According to r2SCAN, Sr6PtAs (space group R-3) has a density of 3.70 g/cm³, an energy above competing phases of 82 meV/atom, a cohesive energy of 3.05 eV/atom and a states at Fermi level of 0.47 per eV per atom.